{"formula": "L12 titanium trialuminide", "case": "Zr at the Ti position, substituted fraction x = 1/8", "xc": "r2SCAN+D3(BJ)-ATM", "mean density of states in a window of roughly ±0.4 eV centred on EF [states/eV per atom]": 0.496}
{"formula": "AlFe2Ge", "sg": "Fm-3m", "xc": "PBEsol", "mean density of states in a window of roughly ±0.4 eV centred on EF [states/eV per atom]": 0.873, "highest spin magnetic moment among all atomic sites [μ_B]": 0.000, "electron spin polarization in an energy window around EF [%]": -1.50}
{"formula": "AlCuMg2", "case": "(0001)-oriented film, approximately 13 Å thick, indexed in the ordered unit cell, with Cd on the outermost Mg sites", "xc": "PBEsol", "average distance from each atom to its closest neighbor [Å]": 2.643, "out-of-plane distance between the outermost atoms [Å]": 11.11, "nearest-neighbor distance between a substituted site and the rest of the film [Å]": 2.785}
{"formula": "FeRbS2O8", "sg": "P-3", "case": "Cl at the O position (4-fold site), substituted fraction x = 1/24", "xc": "r2SCAN", "remark": "not the ground state", "cell parameter a [Å]": 4.956, "c lattice constant [Å]": 8.427, "average distance from the dopant site to its nearest neighbor [Å]": 2.073, "relative change in mean atomic volume [%]": 4.822}
{"formula": "L21 SnMnNi2 (110) surface", "case": "4.2 Å slab", "xc": "r2SCAN", "magnetic moment [μ_B/atom]": 1.3}
{"formula": "CuPd2Zr (100) surface", "sg": "I4/mmm", "case": "7.9 Å slab", "xc": "PBEsol", "WF [eV]": 4.3}
{"formula": "CdSr2As2 (100) surface", "sg": "Cmc21", "case": "4.4 Å slab", "xc": "r2SCAN+D3(BJ)-ATM", "valence band maximum below the vacuum level [eV]": 3.2}
{"formula": "ordered Na0.8Li0.2I", "sg": "Immm", "xc": "HSE12", "calculated bandgap [eV]": 5.0}
{"formula": "hexagonal pentatitanium trisilicide", "xc": "r2SCAN+D3(BJ)-ATM", "mean density of states in a window of roughly ±0.4 eV centred on EF [states/eV per atom]": 0.624}
{"formula": "AlNi2Nb", "sg": "P63/mmc", "xc": "r2SCAN", "mean density of states in a window of roughly ±0.4 eV centred on EF [states/eV per atom]": 0.523}
{"formula": "CdNaRbO2", "sg": "C2/c", "xc": "r2SCAN+D3(BJ)-ATM", "volume [Å³/atom]": 18}
{"formula": "lanthanum zirconate", "sg": "Fd-3m", "case": "Sn at the Zr position, substituted fraction x = 1/8", "xc": "LDA", "remark": "doubtful: it includes the strain energy of another functional's geometry", "substitutional energy [eV]": 5.7}
{"formula": "Cu3NiCo", "case": "(11-20)-oriented film, t ≈ 7 Å, outermost Co atoms replaced with Ru", "xc": "r2SCAN", "mean density of states in a window of roughly ±0.2 eV centred on EF [states/eV per atom]": 0.607, "electron spin polarization in an energy window around EF [%]": -37.77, "highest spin magnetic moment among all atomic sites [μ_B]": 1.936}
{"formula": "InPtMg", "sg": "I4mm", "xc": "r2SCAN", "mean density of states in a window of roughly ±0.2 eV centred on EF [states/eV per atom]": 0.284, "Fermi velocity averaged over the Fermi surface [10⁵ m/s]": 9.054}
{"formula": "Ca2FeO3Br", "sg": "P4/nmm", "case": "sheet, 2 layers", "xc": "BEEF-vdW", "remark": "not the ground state", "mean density of states in a window of roughly ±0.2 eV centred on EF [states/eV per atom]": 0.352, "electron spin polarization in an energy window around EF [%]": -74.09, "highest spin magnetic moment among all atomic sites [μ_B]": 3.517}
{"formula": "ordered Ta0.875Nb0.125", "sg": "I4/mmm", "xc": "TM", "mean density of states in a window of roughly ±0.4 eV centred on EF [states/eV per atom]": 1.346}
{"formula": "Ti2Cu4Ag4SeS7", "sg": "Cm", "case": "dopants far apart", "xc": "PET-MAD-S 1.6+D3(BJ) (machine-learned potential)", "pair association energy (negative favors association) [eV]": -0.004}
{"formula": "bismuth (10-11) surface", "sg": "P63/mmc", "case": "7.7 Å slab", "xc": "PET-OMat-S (machine-learned potential)", "surface energy [J/m²]": 0.5, "lab value": "Bi (phase not stated): mean surface energy = 0.501 J/m² (509 to 518 K)"}
{"formula": "ThPo2Br2 (110) surface", "sg": "C2/m", "case": "11.8 Å slab", "xc": "PBEsol", "WF [eV]": 5.1}
{"formula": "CoFe7B4", "sg": "Amm2", "case": "neutral Co-on-B antisite defect, 36-atom supercell, referenced to the pure elements", "xc": "PBEsol", "formation enthalpy [eV]": 2.8}
{"formula": "Cu2ZnGeTe4", "sg": "I-42m", "xc": "r2SCAN0", "calculated HOMO-LUMO energy gap ΔEHL [eV]": 1.327}
{"formula": "In6GaAs7", "sg": "R3m", "xc": "PBEsol", "incompressibility [GPa]": 57}
{"formula": "In2S3", "sg": "R-3c", "case": "(10-10) surface, 5.7 Å film", "xc": "HSE06", "surface energy [J/m²]": 0.2}
{"formula": "CaPt2In", "sg": "P63/mmc", "case": "Zr substituting for Ca, 1 in 8", "xc": "HSE06", "mean density of states in a window of roughly ±0.4 eV centred on EF [states/eV per atom]": 0.372}